Computed values

BePb2SSe2 in P-3m1 / DFT-PBEsol / volume 22 A^3/atom
Mg2Zn2SeTe3 in P-4m2, +1.5% shear strain between [100] and [001] / PET-OMat-S (machine-learned potential) / strain energy Es 0.466 meV atom⁻¹ / τ 0.326 GPa
Ta5Mo3 in Pmm2 / PET-OMat-S (machine-learned potential) / volume 17 A^3/atom
GdSnN in P4/nmm, P = 1 GPa / DFT-PBEsol / average DOS within approximately ±0.2 eV of the Fermi level 0.479 states/eV per atom / near-EF spin polarization 18.32 % / maximum site-projected spin moment 6.747 Bohr magnetons
Ti8Mo2NiPt in I4/mmm, biaxially strained by -1.5% in the (100) plane / DFT-r2SCAN / volume 15 A^3/atom
TaRuCu2 in I4/mmm / SCAN / average DOS within approximately ±0.2 eV of the Fermi level 0.403 states/eV per atom / mean Fermi speed 4.353 10⁵ m/s
4H-SiC, relaxed from P63mc / HLE16 / theoretical bandgap energy 2.9 eV [expt.: band gap = 3.3 eV (4H, approximate)]
BaTi2P2 in I4/mmm / DFT-PBEsol / lowest optical phonon frequency at Γ (imaginary shown as negative) 91.61 cm-1 / e-ph resistivity at 300 K (I ∥ ab) 27.73 μΩ·cm / c-axis ρe-ph at 300 K 54.41 μΩ·cm / electron-phonon coupling strength λ 0.408 / electronic mean free path ℓ at 300 K 4.394 nm